Simulation summary

## AlBr$_{2}$I (P-1, No. 2), at 2 GPa
r2SCAN+D3(BJ) results
a-axis lattice constant: 6.568 Å
lattice parameter b: 7.289 Å
unit-cell parameter c: 6.889 Å
crystallographic density D$_{x}$: 4.192 g/cc
mean NN distance: 2.332 Å
min. I–1NN distance: 2.464 Å

## CaPb2SnTe4 (P2/m), +2.4% uniaxial strain along [001], other dimensions held
HSE06 results
mean NN distance: 3.223 Å
min. Pb–1NN distance: 3.274 Å
maximum first-shell bond length around lead: 3.319 Å

## AgBiOTe (P4/nmm), +2.25% shear strain between [001] and [110]
r2SCAN results
remark: doubtful: the cell may not be fully relaxed; without LO-TO splitting
ω$_{max}$(Γ): 376 1/cm

## ZrTaSi$_{2}$ (P2$_{1}$/m, No. 11)
LDA results
cell volume per atom: 15.7 Å³ per atom

## CaSnN₂ (I4̄2d)
r2SCAN results
enthalpy of formation: -0.56 eV/atom

## Zn$_{2}$Ge$_{2}$P$_{3}$Sb (C2, No. 5)
HSE06 results
computed bandgap energy: 1.44 eV

## Ti$_{2}$InB$_{2}$ (Cmmm, No. 65)
PBEsol results
ρ(300 K): 19.6 μΩ·cm

## Sc$_{3}$Co (P6$_{3}$/mmc, No. 194), on the lattice of Sc3Sn
MVS results
electron spin polarization in an energy window around E$_{F}$: 34.02 %
largest local magnetic moment (spin contribution): 2.057 μB